hexagonal Ni3Sb (P63/mmc) by r2SCAN => D_calc 9.844 g/cm^3, ⟨d_NN⟩ 2.565 Å, lattice parameter a 5.231 Å, c lattice constant 4.240 Å, average nearest-neighbor distance at the 12-coordinate Sb site 2.621 Å
monoclinic Be2Cd2SSe4Zn (Cm), P1 ordering, 50% unlike pairs by HSE06 => D_calc 4.969 g/cm^3, ⟨d_NN⟩ 2.319 Å, lattice parameter a 6.810 Å, length of lattice vector b 20.06 Å, c lattice constant 6.808 Å, interaxial angle β in the conventional cell 109.4 °
triclinic Cu6NiRh4Ru (P-1) by PBEsol => D_calc 10.72 g/cm^3, ⟨d_NN⟩ 2.544 Å, lattice parameter a 4.499 Å, length of lattice vector b 5.245 Å, c lattice constant 6.802 Å, average nearest-neighbor distance at the 12-coordinate Cu site 2.583 Å
Heusler AlCo2Zr by PBEsol => D_calc 7.276 g/cm^3, ⟨d_NN⟩ 2.596 Å, lattice parameter a 5.995 Å, average nearest-neighbor distance at the 8-coordinate Al site 2.596 Å; vs lab value: a = 6.082 Å (L21 Heusler, polycrystal, X-ray Debye-Scherrer)
Nb2WCo5 (Imm2) by r2SCAN => D_calc 10.94 g/cm^3, ⟨d_NN⟩ 2.522 Å, lattice parameter a 3.611 Å, length of lattice vector b 3.665 Å, c lattice constant 15.24 Å, average nearest-neighbor distance at the 8-coordinate Co site 2.568 Å
MgHg2STe2 (P3m1) by PBEsol => D_calc 6.465 g/cm^3, ⟨d_NN⟩ 2.675 Å, lattice parameter a 4.424 Å, c lattice constant 10.80 Å, average nearest-neighbor distance at the 4-coordinate Mg site 2.649 Å
trigonal Al10TiW (P312) by r2SCAN => D_calc 4.476 g/cm^3, ⟨d_NN⟩ 2.757 Å, lattice parameter a 4.895 Å, c lattice constant 8.966 Å, average nearest-neighbor distance at the 12-coordinate Ti site 2.811 Å
Ca3Y (P4/mmm) by r2SCAN => D_calc 2.149 g/cm^3, ⟨d_NN⟩ 3.792 Å, lattice parameter a 3.808 Å, c lattice constant 11.15 Å, minimum Y–neighbor distance d_min 3.787 Å
rhombohedral Kr (R-3m), P = 8 GPa by HSE06+D3 => D_calc 4.792 g/cm^3, ⟨d_NN⟩ 3.450 Å, minimum Kr–neighbor distance d_min 3.450 Å; vs lab value: Kr (fcc, Fm-3m) at ambient pressure: density 3.09 g/cm³
CaCo2Pb2 (I4/mmm) by r2SCAN => D_calc 8.988 g/cm^3, ⟨d_NN⟩ 2.705 Å, lattice parameter a 4.248 Å, c lattice constant 11.72 Å, average nearest-neighbor distance at the 4-coordinate Pb site 2.537 Å
alpha-Cl3Ti (R-3) by r²SCAN+rVV10 => D_calc 2.854 g/cm^3, ⟨d_NN⟩ 2.412 Å, lattice parameter a 5.969 Å, c lattice constant 17.45 Å, average nearest-neighbor distance at the 6-coordinate Ti site 2.412 Å; vs lab value: density 2.71 g/cm³ (α, X-ray diffraction), a = 6.13, c = 17.54 Å (DO5)
CuInS2 (Aem2) by r2SCAN => D_calc 4.730 g/cm^3, ⟨d_NN⟩ 2.337 Å, lattice parameter a 7.841 Å, length of lattice vector b 7.850 Å, c lattice constant 11.06 Å; vs lab value: CuInS2 (roquesite, I-42d): density 4.78 g/cm³ (calculated from cell, X-ray cell)
orthorhombic CuFeNb3 (Fmmm) by r2SCAN => D_calc 8.317 g/cm^3, ⟨d_NN⟩ 2.455 Å, lattice parameter a 5.268 Å, length of lattice vector b 8.502 Å, c lattice constant 14.20 Å, average distance from the Nb site to the atoms in its nearest-neighbour shell 2.845 Å
tetragonal Se4Ta5 (I4/m) by r2SCAN => D_calc 12.15 g/cm^3, ⟨d_NN⟩ 2.633 Å, lattice parameter a 9.926 Å, c lattice constant 3.385 Å, average distance from the Ta site to the atoms in its nearest-neighbour shell 2.765 Å
BaSrCeFeO6 (F-43m) by PBEsol => D_calc 6.376 g/cm^3, ⟨d_NN⟩ 2.109 Å, lattice parameter a 8.136 Å, average nearest-neighbor distance at the 6-coordinate Ce site 2.190 Å
orthorhombic SZn (Cmcm) by r²SCAN+rVV10 => D_calc 4.406 g/cm^3, ⟨d_NN⟩ 2.418 Å, lattice parameter a 3.461 Å, length of lattice vector b 12.19 Å, c lattice constant 3.481 Å, average nearest-neighbor distance at the 5-coordinate Zn site 2.470 Å; vs lab value: SZn (α (hexagonal), P63mc): density 4.09 g/cm³ (theoretical density)